1. intermetallic WRh3 (P63/mmc): optB88-vdW D(E) averaged from about 0.4 eV below to about 0.4 eV above E_F 0.723 states/eV per atom
2. zirconium tantalum molybdenum carbide (ZrTa2MoC3) (Cm): HSE12s D(E) averaged from about 0.4 eV below to about 0.4 eV above E_F 0.187 states/eV per atom